Simulation summary

r2SCAN+rVV10 run on orthorhombic Hg3Ta2(SO4)F10 (Fdd2) finished: unsigned quadrupole coupling constant (QCC) of S = 4.73 MHz, highest zero-field quadrupole resonance frequency of the S nuclei = 2.38 MHz